Calculations on HfNb2S8Ta (C2/m) with r2SCAN+D3(BJ) yield an a of 13.16 angstrom, a b-axis lattice constant of 3.430 angstrom, a lattice parameter c of 11.88 angstrom, a D_calc of 5.545 g/cc, an average nearest-neighbor distance of 2.466 angstrom and a β angle of the conventional unit cell of 116.4 deg. Calculations on MnMoTa (Imma) with MVS yield a DOS within ~0.2 eV of EF of 0.705 states/eV per atom, a near-EF spin polarization of 45.64 % and a largest local spin magnetic moment μ_spin of 2.614 Bohr magnetons.